orthorhombic Ga6S2OSe6 (Imm2), lattice fixed to that of Al6S2OSe6 / HLE16 (remark: doubtful) / hole mass (harmonic mean over directions) 2.618 m_e
alpha-AlH3, pressurized to 10 GPa / r2SCAN / hole mass (harmonic mean over directions) 1.006 m_e